crystal; space group; theory; result
C13H9NO4; P-1; r2SCAN+rVV10; "mh at 4° to [100] 1.5 m0; hole band mass in a direction inclined at 17° to [001] 8.8 m0; hole mass 9° off the (010) normal 42 m0"
cesium iridium tantalum oxide (CsIrTaO6); Imma; r²SCAN; formation energy from the elements -1.93 eV/atom
Zr2Ni2Cu2GaAl; P-4m2; r²SCAN; "dip position in the reflection spectrum 510 nm; reflectivity at the dip 40 %"
La6BiAs2Te3; C2/m; r2SCAN+rVV10; "band center ε_6p − EF of occupied Bi states -2.26 eV; number of electrons in occupied 4s states per As atom 1.5; band center ε_4s − EF of occupied As states -10.60 eV; number of electrons in occupied 4p states per As atom 3.8; band center ε_4p − EF of occupied As states -2.64 eV; number of electrons in occupied 5s states per Te atom 1.6"